Ca2FeRu3Si2P2 in Ima2, #46 by r²SCAN → theoretical Eg 0.00 eV
Ru3Co in Imm2, #44 by PBEsol+DMFT → maximum PM-phase persistent d-shell moment 0.402 μ_B, largest instantaneous d-shell moment m_inst 1.584 μ_B, effective mass enhancement 1.419
GaNbO4 in C2/m, #12, +3% biaxial strain in the (001) plane by HSE06 → theoretical minimum vertical band gap 5.195 eV
Lu4SiSe3 in I4/mmm, #139 by LDA (remark: doubtful: it includes the strain energy of another functional's geometry) → formation energy per atom -1.54 eV per atom
BaZnGa2In in I-4m2 by PET-MAD-S 1.6 (machine-learned potential) → VRH shear modulus G 32.15 GPa, modulus of elasticity (Hill average) 78.99 GPa, C11 87.30 GPa, C12 23.24 GPa, C13 33.32 GPa, C33 81.86 GPa
NiCu3Al3 in R3m, #160 by GGA-PBEsol → average volume per atom 12.8 Å^3/atom
Mo2B in P-31m, #162 by HSE06 → density of electronic states g(E) within roughly 0.2 eV on either side of the Fermi level 0.346 states/eV per atom
Ga2CS in P-4m2, on the lattice of Al2CS by AM05 (remark: doubtful: the gap is so narrow that the bands may be inverted) → hole eff. mass (directional harmonic avg.) 0.338 m0
AgSnCl3 in P1, #1 by GW (G0W0@r²SCAN) → theoretical minimum vertical band gap 4.836 eV
Co6CuNi5 in Immm, #71 by MACE-MPA-0 (machine-learned potential) → lowest zone-center optical phonon frequency (negative if imaginary) 133.9 1/cm
CsNaOsO4 in I-4, #82 by BLYP → bulk modulus K 14 GPa
Mn4Ru8SbAs3 in Pm-3m, #221, -2.25% uniaxial strain along [001] by AM05 → density of electronic states g(E) within roughly 0.4 eV on either side of the Fermi level 0.621 states/eV per atom, spin polarization near EF 70.47 %, largest atomic spin magnetic moment 3.344 μ_B